Simulation summary

Calculations on Rb2UCl4F2 [C2/m] with r²SCAN+U yield a depth of the opposite-spin VBM below the overall VBM of 1.76 eV and an absolute difference between majority- and minority-spin CBM energies of 0.66 eV. Calculations on Tb6IrI10 [P-1] with r²SCAN+rVV10 yield a depth of the opposite-spin VBM below the overall VBM of 0.05 eV and an absolute difference between majority- and minority-spin CBM energies of 0.72 eV. Calculations on RbCuAuBr6 [P1] with r²SCAN+U+rVV10 yield a depth of the opposite-spin VBM below the overall VBM of 0.12 eV and an absolute difference between majority- and minority-spin CBM energies of 0.39 eV. With r²SCAN+U, we obtain for tantalite (iron(II) tantalate) a depth of the opposite-spin VBM below the overall VBM of 1.26 eV and an absolute difference between majority- and minority-spin CBM energies of 0.20 eV. Calculations on Rb3CeBr6 [P21/c] with r²SCAN+U yield a depth of the opposite-spin VBM below the overall VBM of 1.52 eV and an absolute difference between majority- and minority-spin CBM energies of 0.86 eV. Calculations on Fr2NaPuAt6 [Fm-3m] with r²SCAN+rVV10 yield a depth of the opposite-spin VBM below the overall VBM of 0.62 eV and an absolute difference between majority- and minority-spin CBM energies of 1.63 eV. With r²SCAN+U, we obtain for NiSc2NpO8 [C2/m] a depth of the opposite-spin VBM below the overall VBM of 0.02 eV and an absolute difference between majority- and minority-spin CBM energies of 0.41 eV. Calculations on LaCeO2I2 [P4mm] with r²SCAN+rVV10 yield a depth of the opposite-spin VBM below the overall VBM of 2.33 eV and an absolute difference between majority- and minority-spin CBM energies of 0.57 eV. With r²SCAN+U, we obtain for CsK2PuF6 [R3] a depth of the opposite-spin VBM below the overall VBM of 4.24 eV and an absolute difference between majority- and minority-spin CBM energies of 0.35 eV. With r²SCAN+U+rVV10, we obtain for V3SBr6Cl [Cm] a depth of the opposite-spin VBM below the overall VBM of 0.58 eV and an absolute difference between majority- and minority-spin CBM energies of 1.05 eV. Calculations on Sr2YCu2CoO7 [Fmmm] with r²SCAN+U yield a depth of the opposite-spin VBM below the overall VBM of 0.06 eV and an absolute difference between majority- and minority-spin CBM energies of 0.01 eV. Calculations on RuVCl6 [P31m] with r²SCAN+U+rVV10 yield a depth of the opposite-spin VBM below the overall VBM of 0.56 eV and an absolute difference between majority- and minority-spin CBM energies of 1.50 eV.